With r²SCAN, we obtain for Ta3Mo3N4 (tantalum molybdenum nitride) (P4mm, #99) a spectral reflectance R(λ) at 450 nm of 46 %, a spectral reflectance R(λ) at 550 nm of 51 %, a spectral reflectance R(λ) at 633 nm of 53 % and a spectral reflectance R(λ) at 650 nm of 53 %.
With r²SCAN+rVV10, we obtain for the Y-Fe compound Y2Fe (I4/mmm, #139) an imaginary part of the dielectric constant due to interband transitions at 0.5 eV of 41, an imaginary part of the dielectric constant due to interband transitions at 0.75 eV of 29, an imaginary part of the dielectric constant due to interband transitions at 1 eV of 33, an imaginary part of the dielectric constant due to interband transitions at 1.25 eV of 29, an imaginary part of the dielectric constant due to interband transitions at 1.5 eV of 24 and an imaginary part of the dielectric constant due to interband transitions at 2 eV of 16.
With r²SCAN, we obtain for the Y-Sc compound Y5Sc4 (I4/mmm, #139) a σ_abs/V for a small spherical nanoparticle in water at λ = 400–700 nm of 23 μm²/μm³ and a σ_abs/V for a small spherical nanoparticle in water at λ = 700–1350 nm of 6.3 μm²/μm³.
Calculations on Li4ScCrO6 (lithium scandium chromium oxide) (C2, #5) with r²SCAN+U yield a cell volume per atom of 8.9 Å³/atom.
With HSE, we obtain for Sr2NiO3Cl (P4/nmm, #129) a theoretical band gap of 0.00 eV.
With r²SCAN, we obtain for Mn(H2PO2)2 (R-3, #148) an effective mass of conduction electrons within the a–b plane of 3.8 mₑ and a me* along c of 4.6 mₑ.
Calculations on NaSbCl2F4 (P42/m, #84) with r²SCAN yield an enthalpy of formation of -2.21 eV per atom.
With r²SCAN+rVV10, we obtain for InZr4S8 (indium zirconium sulfide) (R-3m, #166) a spectral reflectance R(λ) at 450 nm of 40 %, a spectral reflectance R(λ) at 550 nm of 29 %, a spectral reflectance R(λ) at 633 nm of 25 % and a spectral reflectance R(λ) at 650 nm of 25 %.
With r²SCAN, we obtain for HfZrTiNi2Pd2As4 (Pm, #6) a resistivity–mean free path product along the worst axis of 130 ×10⁻¹⁶ Ω m².
With r²SCAN, we obtain for CsScSnF6 (cesium scandium tin fluoride) (P3, #143) an enthalpy of formation of -3.34 eV per atom.
With r²SCAN+rVV10, we obtain for BaLaAlSe4 (P21/m) a CBM effective mass of 0.64 mₑ.
Calculations on hexagonal Gd(OH)3 with r²SCAN yield a largest spin magnetic moment in an atom-centered sphere of 6.91 μB.
With r²SCAN, we obtain for the Ta-Nb-Ir compound TaNb6Ir (Pm-3, #200) an enthalpy of formation of -0.23 eV per atom.
With r²SCAN, we obtain for Rb2ScPuO6 (rubidium scandium plutonium oxide) (Fm-3m, #225) an abs(m_spin) on Pu (SOC) of 1.09 μB.
With HSE, we obtain for ScHfWO6 (scandium hafnium tungsten oxide) (P42nm, #102) a theoretical Eg (direct) of 1.91 eV.
Calculations on Tc2N (P63/mmc) with r²SCAN yield an absolute value of the nuclear quadrupole coupling constant of nitrogen of 0.579 MHz and a highest pure quadrupole resonance frequency of nitrogen of 0.434 MHz.
With r²SCAN, we obtain for the Ba-Mg compound BaMg6 (Pnma, #62) a cell volume per atom of 27.8 Å³/atom.
Calculations on Fe3Si (Immm) with r²SCAN yield a Drude plasma frequency of 5.42 eV, a root mean square (RMS) electron velocity on the Fermi surface of 5.07 ×10⁵ m/s, a bulk resistivity × electron mean free path of 10.2 ×10⁻¹⁶ Ω m², a plasma frequency along the direction where it is lowest of 5.08 eV, a maximum plasma frequency of 5.60 eV and a ρ0λ along the best axis of 8.86 ×10⁻¹⁶ Ω m².
Calculations on Ba2VO(PO4)2 (C2/c, #15) with r²SCAN+U yield an electron DOS mass mde of 12 mₑ, an effective conduction band density of states (300 K) of 1.1e+21 cm^-3, an energy difference from the first conduction band to the next with the same spin of 0.00 eV, an E_CBM(opposite spin) − E_CBM of 0.72 eV, an effective mass (holes) of 21 mₑ and a m*_DOS,h of 12 mₑ.
Calculations on the Ba-Rh-Pd-Bi compound Ba2RhPdBi4 (Amm2, #38) with r²SCAN+rVV10 yield a cell volume per atom of 30.0 Å³/atom.
Calculations on Sc4Ga5Si2 (scandium gallium silicide) (P2/m, #10) with r²SCAN yield a spectral reflectance R(λ) at 450 nm of 55 %, a spectral reflectance R(λ) at 550 nm of 52 %, a spectral reflectance R(λ) at 633 nm of 53 % and a spectral reflectance R(λ) at 650 nm of 53 %.
Calculations on Cs2NpO4(O2) (Immm) with r²SCAN shifted to the HSE06 gap yield a RI (long-wavelength limit) of 1.76, an ion-clamped dielectric constant of 3.11, a real part of the complex refractive index at 589 nm of 1.81, a long-wavelength Δn of 0.206, a Δn at 589 nm of 0.205 and a threshold energy for direct absorption of 1 per micrometer of 2.71 eV.
Calculations on Mg7Ga2Al2 (P-1) with r²SCAN yield a theoretical band gap of 0.00 eV.
Calculations on BaFeBP2O9 (P-1, #2) with r²SCAN+U yield an energy offset ΔE to the next same-spin valence band of 0.00 eV.
Calculations on Tm2FeC4 (thulium iron carbide) (Ibam, #72) with r²SCAN yield a minimum C–C interatomic distance of 1.37 Å, a first-neighbor distance r(Fe–C) of 1.90 Å and a first-neighbor distance r(Tm–C) of 2.34 Å.
With HSE, we obtain for Mn2(SO3)(OH)2 (Pnma, #62) a theoretical Eg (direct) of 5.10 eV.
With HSE, we obtain for Li3Ce2ThSe6 (lithium cerium thorium selenide) (C2/m, #12) a theoretical band gap of 0.00 eV.
Calculations on Ca2CrNbO6 (calcium chromium niobium oxide) (P21/c, #14) with r²SCAN+U yield a theoretical aV (lowest direct gap) of 0.53 eV, a logarithmic volume derivative of the magnetic moment of 0.19 and a bulk modulus of 182 GPa.
Calculations on C6H6S6 (P21/c, #14) with r²SCAN+rVV10 yield a Pugh's ratio B/G of 2.09, a speed of longitudinal sound waves of 3.48 km/s, a sound velocity vT (shear mode) of 1.88 km/s, an average sound speed v_avg of 2.10 km/s, a characteristic Debye temperature Θ of 264 K and a κph,min of 0.72 W/m-K.
Calculations on the Mg-Ni-Pd-In compound MgNiPdIn (F-43m, #216) with r²SCAN yield an unscreened plasma energy of the conduction electrons of 7.09 eV, a lowest plasmon energy of 13.29 eV, a localised surface plasmon Q factor (−ε1/ε2) for 633 nm light of 0.20, a solar absorptance αs (opaque) of 34 %, a daylight transmission at 10 nm thickness of 35 % and a mean interband ε″ (800–2500 nm) of 6.6.
Calculations on Ta4BC2 (Cmcm) with r²SCAN yield a Drude plasma frequency of 3.40 eV, a root mean square (RMS) electron velocity on the Fermi surface of 4.10 ×10⁵ m/s, a bulk resistivity × electron mean free path of 18.7 ×10⁻¹⁶ Ω m², a plasma frequency along the direction where it is lowest of 2.92 eV, a maximum plasma frequency of 3.92 eV and a ρ0λ along the best axis of 15.9 ×10⁻¹⁶ Ω m².
With HSE, we obtain for CuAl2Br8 (C2/m) a theoretical band gap of 2.09 eV.